First-principles data

Q: What does LAK on r²SCAN geometries give for an O atom (neighbours Ga at 1.86 Å (which has 4 O), Zn at 2.06 Å (5 O), Zn at 2.13 Å (4 O), Zn at 2.15 Å (4 O); 2.4 Å from the defect) at interstitial H (charge 0; as H on metal; nearest metals Zn at 1.7 Å, Zn at 1.7 Å, Zn at 2.6 Å, Zn at 2.7 Å and Zn at 3.0 Å) in amorphous InGaZnO4 (cooled at 270 K/ps) (remark: a learned potential made the glass; this form is never the stable one in HSE06)?
A: The A_iso(¹⁷O) is -38.3 MHz, the ¹⁷O hyperfine principal value (smallest in magnitude) is -24.3 MHz, the intermediate-magnitude principal value of the ¹⁷O hyperfine tensor is -24.3 MHz and the ¹⁷O hyperfine coupling A_zz (largest-magnitude principal value) is -66.2 MHz.